[mBEEF] IrPTe (P21/c): formation enthalpy = -0.5 eV per atom
[PBEsol] ZrWV2C4 (C2/m, No. 12): formation enthalpy = -0.4 eV per atom
[OFR2] Ga2B2N3As (P3m1, No. 156) (remark: doubtful: it includes the strain energy of another functional's geometry): formation enthalpy = -0.2 eV per atom
[HSE06] MgCd4Zn3Se8 (P3m1, No. 156): formation enthalpy = -0.9 eV per atom
[PBEsol] Pt6HfGe4 (P-6m2): formation enthalpy = -0.5 eV per atom
[PET-OMat-S (machine-learned potential)] Au6Si (P4/mmm, No. 123): formation enthalpy = 0.0 eV per atom
[PET-OMat-S (machine-learned potential)] Ru2CoNi2Al3 (R3m, No. 160): formation enthalpy = -0.4 eV per atom
[optPBE-vdW] Cs2LiMnCl6 (Fm-3m, No. 225): formation enthalpy = -1.8 eV per atom
[MACE-MPA-0 (machine-learned potential)] RbInAs (C2/m, No. 12): formation enthalpy = -0.4 eV per atom
[revTPSS] Nb3WCN2 (Imm2, No. 44) (remark: doubtful: it includes the strain energy of another functional's geometry): formation enthalpy = -0.7 eV per atom
[PET-OMat-S (machine-learned potential)] Sn4ZnTe5 (R-3m, No. 166): formation enthalpy = -0.3 eV per atom
[PBEsol] Fe2Sn (P-3m1, No. 164): formation enthalpy = 0.2 eV per atom
[TM] FeIrPdGa (F-43m, No. 216): formation enthalpy = -0.3 eV per atom
[PBEsol] GeHf2C2Sn (I-4m2, No. 119): formation enthalpy = 0.4 eV per atom
[PBEsol] Pb4Cd2Se5Te (P-3m1, No. 164): formation enthalpy = -0.5 eV per atom
[SCAN] SeS2 (P-3m1, No. 164) (remark: doubtful: it includes the strain energy of another functional's geometry): formation enthalpy = 0.3 eV per atom
[MACE-MPA-0 (machine-learned potential)] Zn3SeTe2 (C2/c, No. 15): formation enthalpy = -0.3 eV per atom
[r²SCAN] Au2CuSn (P4/mmm): formation enthalpy = 0.0 eV per atom
[PBEsol] MnCo5 (Cmmm): formation enthalpy = 0.1 eV per atom
[LDA] Mg2ZrCu (I4/mmm, No. 139) (remark: doubtful: it includes the strain energy of another functional's geometry): formation enthalpy = -0.1 eV per atom
[vdW-DF-cx] Ba2SrIrO6 (Fm-3m, No. 225) (remark: doubtful: it includes the strain energy of another functional's geometry): formation enthalpy = -2.4 eV per atom
[rSCAN] K2SnHfSe4 (Imma, No. 74) (remark: doubtful: it includes the strain energy of another functional's geometry): formation enthalpy = -1.3 eV per atom
[HSE06] Ag2SbGaTe4 (C2, No. 5): formation enthalpy = -0.2 eV per atom
[OFR2] CsK2Au3Sb2 (R-3m, No. 166) (remark: doubtful: it includes the strain energy of another functional's geometry): formation enthalpy = -0.5 eV per atom